First-principles data

Crystal & Space group & System & Method & Remark & Result & measured \\
\hline
VPdGa$_2$ & P4/mmm & - & PBEsol & - & density of states within about 0.2 eV of the Fermi level 0.577 states/eV per atom; mean Fermi velocity 3.610 10⁵ m/s; shear modulus (Hill average) 54.77 GPa; Young's modulus (Hill average) 148.0 GPa; elastic constant C11 273.7 GPa; elastic constant C12 70.94 GPa & - \\
LaTaAs & P4/nmm & - & PBEsol & doubtful & density of states within about 0.2 eV of the Fermi level 0.825 states/eV per atom & - \\
MgY$_3$C & Pm$\bar{3}$m & +1% strain applied along the [110] axis & PBEsol & - & density of states within about 0.2 eV of the Fermi level 1.381 states/eV per atom; energy relative to the unstrained cell 0.599 meV/atom; uniaxial stress, positive in tension 0.893 GPa & - \\
NiAu$_2$Zn & P4mm & - & r²SCAN & - & density of states within about 0.2 eV of the Fermi level 0.408 states/eV per atom; mean Fermi velocity 7.190 10⁵ m/s; Drude plasma energy (mean over directions) 6.484 eV; Drude plasma energy (in the basal plane) 6.223 eV; Drude plasma energy (along c) 6.978 eV; resistivity times mean free path, ρλ (mean over directions) 9.174 10⁻¹⁶ Ω m² & - \\
Sn$_2$PbSi & P3m1 & using the Sn$_2$GeSi cell parameters & BEEF-vdW & - & density of states within about 0.2 eV of the Fermi level 0.184 states/eV per atom & - \\
ordered Sb$_{1.5}$P$_{1.5}$AsAl & Imm2 & - & N12 & - & density of states within about 0.2 eV of the Fermi level 0.284 states/eV per atom & - \\
TaNbCN & P6$_3$mc & - & r2SCAN+SOC & - & density of states within about 0.2 eV of the Fermi level 0.287 states/eV per atom & - \\
CdPtSn$_2$O$_6$ & Cmmm & +0.75% strain applied along the [001] axis & rVV10 & - & density of states within about 0.2 eV of the Fermi level 0.077 states/eV per atom & - \\
Al3N2P & P3m1 & - & HSE06 & - & density of states within about 0.2 eV of the Fermi level 0.046 states/eV per atom; shear modulus (Hill average) 76.39 GPa; Young's modulus (Hill average) 194.3 GPa; elastic constant C11 248.0 GPa; elastic constant C12 71.46 GPa; elastic constant C13 76.63 GPa & - \\
AuPdSb & F-43m & - & HSE06 & - & density of states within about 0.2 eV of the Fermi level 0.382 states/eV per atom; mean Fermi velocity 10.26 10⁵ m/s & - \\
CuAl7 & Cmmm & - & r²SCAN & - & density of states within about 0.2 eV of the Fermi level 0.321 states/eV per atom & - \\
PdCoIn$_2$ & Fm$\bar{3}$m & - & PBEsol & - & density of states within about 0.2 eV of the Fermi level 0.669 states/eV per atom; mean Fermi velocity 4.384 10⁵ m/s; spin polarisation near the Fermi level -39.74 %; shear modulus (Hill average) 32.14 GPa; Young's modulus (Hill average) 89.41 GPa; elastic constant C11 150.0 GPa & - \\
HfTa$_2$W$_3$ & P$\bar{3}$m1 & using the TiTa$_2$W$_3$ cell parameters & SCAN+rVV10 & - & density of states within about 0.2 eV of the Fermi level 0.878 states/eV per atom & - \\
CaRhNiSi2 & I-4m2 & - & r²SCAN & - & density of states within about 0.2 eV of the Fermi level 0.546 states/eV per atom & - \\
NbPtS$_3$Se & P3m1 & - & rVV10 & - & density of states within about 0.2 eV of the Fermi level 0.428 states/eV per atom; shear modulus (Hill average) 29.07 GPa; Young's modulus (Hill average) 72.53 GPa; elastic constant C11 150.9 GPa; elastic constant C12 42.20 GPa; elastic constant C13 22.29 GPa & - \\
WGe$_2$ & I4/mmm & - & OFR2 & - & density of states within about 0.2 eV of the Fermi level 0.254 states/eV per atom; mean Fermi velocity 4.490 10⁵ m/s & - \\
ordered Mg$_{0.6}$Zn$_{0.2}$Cd$_{0.2}$ & Imm2 & 0.5 GPa & r²SCAN & - & density of states within about 0.2 eV of the Fermi level 0.278 states/eV per atom & - \\
ZrMo$_3$C$_4$ & I4/mmm & using the ZrTa$_3$C$_4$ cell parameters & r2SCAN+D3(BJ)-ATM & - & density of states within about 0.2 eV of the Fermi level 0.579 states/eV per atom & - \\
TiNbMoCo & F-43m & - & SCAN & - & density of states within about 0.2 eV of the Fermi level 0.528 states/eV per atom; spin polarisation near the Fermi level 15.00 %; largest spin moment on one atom 1.302 μB & - \\
YCoAl$_5$ & P4/mmm & - & PBEsol & - & density of states within about 0.2 eV of the Fermi level 0.272 states/eV per atom; shear modulus (Hill average) 74.82 GPa; Young's modulus (Hill average) 179.5 GPa; elastic constant C11 208.6 GPa; elastic constant C12 43.13 GPa; elastic constant C13 44.91 GPa & - \\
Ti$_2$VSi$_2$Ge & Cmmm & - & HSE06 & - & density of states within about 0.2 eV of the Fermi level 0.399 states/eV per atom & - \\
PdB & Cmcm & - & r²SCAN & - & density of states within about 0.2 eV of the Fermi level 0.352 states/eV per atom; mean Fermi velocity 5.781 10⁵ m/s; Drude plasma energy (mean over directions) 5.994 eV; resistivity times mean free path, ρλ (mean over directions) 9.587 10⁻¹⁶ Ω m² & - \\
LaCaAuAg & F$\bar{4}$3m & - & MS0 & - & density of states within about 0.2 eV of the Fermi level 0.691 states/eV per atom; mean Fermi velocity 4.954 10⁵ m/s & - \\
In2Ga2N3Sb & R3m & at 16 GPa & HSE12 & doubtful & density of states within about 0.2 eV of the Fermi level 0.069 states/eV per atom & - \\
Sc$_3$PtGa$_2$Al$_3$ & P$\bar{6}$2m & - & HSE12s+SOC & - & density of states within about 0.2 eV of the Fermi level 0.190 states/eV per atom & - \\
BaPtCu$_4$ & P$\bar{6}$m2 & - & HSE06 & - & density of states within about 0.2 eV of the Fermi level 0.265 states/eV per atom & - \\
MoNb & Fd-3m & - & PBEsol & doubtful & density of states within about 0.2 eV of the Fermi level 0.671 states/eV per atom; mean Fermi velocity 7.191 10⁵ m/s & - \\
TiSSe & P6$_3$mc & - & r2SCAN+rVV10 & - & density of states within about 0.2 eV of the Fermi level 0.217 states/eV per atom & - \\
Ti$_4$Co$_3$Cu & Pmmm & strained +1.5% in shear between [100] and [010] & r2SCAN+rVV10 & doubtful & density of states within about 0.2 eV of the Fermi level 0.605 states/eV per atom; spin polarisation near the Fermi level 44.85 %; largest spin moment on one atom 1.445 μB; energy relative to the unstrained cell 0.861 meV/atom; shear stress 1.380 GPa & - \\
WCo$_3$Al$_2$ & P4/mmm & - & PBEsol & - & density of states within about 0.2 eV of the Fermi level 0.461 states/eV per atom; shear modulus (Hill average) 142.9 GPa; Young's modulus (Hill average) 355.4 GPa; elastic constant C11 425.8 GPa; elastic constant C12 122.5 GPa; elastic constant C13 159.4 GPa & - \\
LaCr2Si2C & P4/mmm & -1% uniaxial strain along [001] & HSE06 & - & density of states within about 0.2 eV of the Fermi level 0.299 states/eV per atom; energy relative to the unstrained cell 1.416 meV/atom; uniaxial stress, positive in tension -3.134 GPa & - \\
hexagonal Fe$_3$Sn & - & +0.5% strain applied along the [1$\bar{1}$00] axis & HSE06 & - & density of states within about 0.2 eV of the Fermi level 0.314 states/eV per atom; spin polarisation near the Fermi level -23.52 %; largest spin moment on one atom 3.079 μB; energy relative to the unstrained cell 0.108 meV/atom; uniaxial stress, positive in tension 0.529 GPa & unstrained Fe3Sn (D0_19, P63/mmc): ordered moment 2.27 μB (for Fe, 77 K) \\